First-principles data

Q: What does PBEsol on HSE06 geometries give for an arsenic vacancy in zinc-blende gallium monoarsenide (F-43m, No. 216) (charge 0, spin 1/2, about Cs symmetry, nucleus: As with 4 Ga at 2.45 to 2.49 Å, 2.49 Å from the atom with the most spin) (remark: this charge is never the stable one; the isotropic part lacks core polarization; in a test radical the isotropic part was over 25% off the all-electron value)?
A: The isotropic ⁷⁵As hyperfine coupling a is 104 MHz and the axial ⁷⁵As hyperfine coupling b (A∥ = a + 2b) is 12.8 MHz.